Computed values

compound, theory, preferred charge state when the Fermi level lies at the middle of the band gap [e], upper end of the range of stable charges [e], lower end of the range of stable charges [e]
substitutional Ti on the W site in freestanding 2H-WSe2 monolayer, dielectric-dependent range-separated hybrid r2SCAN, -1, 1, -2